{"formula": "Ir on W's site in amorphous W36Si14N50", "case": "mean over sites", "xc": "PBEsol on r2SCAN geometries", "remark": "not checked against measurements; a learned potential made the glass; some hops don't start from their lowest state; some hops end in hardly any well; only 2 sites gave a value; sites were chosen for an easy hop of the host's atom", "activation energy offset from tungsten self-diffusion by vacancy hopping (migration energy difference minus vacancy binding energy) [eV]": -0.17}
{"formula": "Ag at an W site in a-W36Si14N50", "case": "avg. over sites", "xc": "DFT (r2SCAN)", "remark": "not checked against measurements; a learned potential made the glass; some hops end in hardly any well; some hops differ from the host atom's; only 1 site gave a value; sites were chosen for an easy hop of the host's atom", "activation energy offset from tungsten self-diffusion by vacancy hopping (migration energy difference minus vacancy binding energy) [eV]": -1.13}
{"formula": "Zr at an W site in a-W2N", "case": "avg. over sites", "xc": "PBEsol on r2SCAN geometries", "remark": "not checked against measurements; a learned potential made the glass; some hops end in hardly any well; some hops differ from the host atom's; sites were chosen for an easy hop of the host's atom", "activation energy offset from tungsten self-diffusion by vacancy hopping (migration energy difference minus vacancy binding energy) [eV]": -1.58}
{"formula": "P at an W site in a-W2N", "case": "avg. over sites", "xc": "RPBE on r2SCAN geometries", "remark": "not checked against measurements; a learned potential made the glass; some hops differ from the host atom's; some hops end in hardly any well; only 2 sites gave a value; sites were chosen for an easy hop of the host's atom", "activation energy offset from tungsten self-diffusion by vacancy hopping (migration energy difference minus vacancy binding energy) [eV]": -1.30}
{"formula": "Ir at an W site in a-Ni55W45", "case": "avg. over sites", "xc": "DFT (r2SCAN)", "remark": "this method missed its lab check; a learned potential made the glass; only 1 site gave a value; sites were chosen for an easy hop of the host's atom", "activation energy offset from tungsten self-diffusion by vacancy hopping (migration energy difference minus vacancy binding energy) [eV]": -0.33}